Computed values

- PtSi/ZnO(000-1) stack: r2SCAN with HSE06 band edges (remark: this method failed its lab check) electron barrier 0.25 eV, hole barrier 2.25 eV
- thortveitite-type Y2Si2O7(111)/NiAl(110) interface: r2SCAN+rVV10 with HSE06 band edges electron barrier 2.12 eV
- NbZn3/6H-SiC(000-1) stack: r2SCAN with HSE06 band edges (remark: this method failed its lab check) electron barrier 1.65 eV, hole barrier 1.26 eV
- TiW(110) [Fd-3m] [bcc (110)] contact to Cu2GeS3(010) [Cc]: r2SCAN+rVV10 with HSE06 band edges (remark: this method failed a lab check: a barrier's change between two metals on one substrate) electron barrier 0.24 eV, hole barrier 0.99 eV
- MgRh/Si(110) stack: r2SCAN with HSE06 band edges (remark: this method failed its lab check) electron barrier 0.60 eV, hole barrier 0.52 eV
- Zr2InN(0001) [P63/mmc] contact to CdSe(0001)A [P63mc]: r2SCAN+rVV10 with HSE06 band edges (remark: this method failed a lab check: a barrier's change between two metals on one substrate) electron barrier -0.30 eV, hole barrier 1.75 eV
- a-Be0.6Zr0.4O1.4 on a GaN substrate: r2SCAN with hybrid band edges (remark: a learned potential made the glass; this method failed a lab check: barrier for electrons) electron barrier 1.963 eV
- VGe2 on InGaP2(110): r2SCAN with HSE06 band edges (remark: this method failed its lab check) electron barrier 0.82 eV, hole barrier 0.92 eV
- TaRh3/3C-SiC(110) stack: r2SCAN with HSE06 band edges (remark: this method failed its lab check) electron barrier 0.79 eV, hole barrier 1.43 eV
- C49-TiSi2/AlGaN2(000-1) stack: r2SCAN with HSE06 band edges (remark: this method failed its lab check) electron barrier 1.65 eV, hole barrier 2.54 eV
- Fm-3m Pd(111) on P-3m1 Ba5Nb4O15(0001): r2SCAN+rVV10 with HSE06 band edges (remark: this method failed a lab check: a barrier's change between two metals on one substrate) electron barrier 1.14 eV, hole barrier 2.96 eV
- FeAl6(111) [Cmcm] contact to Ba2ZnSb2(010) [Ibam]: r2SCAN+rVV10 with HSE06 band edges (remark: this method failed a lab check: a barrier's change between two metals on one substrate) electron barrier 0.09 eV, hole barrier 0.52 eV